First-principles data

Ca$_{2}$NiZn$_{2}$ (C2/m) was studied in DFT (r2SCAN), where its real part of the dielectric function at 633 nm equals -7.9 and its ε″(633 nm) equals 13.